1. Ba2O7Ta2 (C2/m), neutral Ta-site vacancy, 33 atoms/cell: DFT-PBEsol net spin moment of the cell 1 μB, largest spin moment on one atom 0.320 μB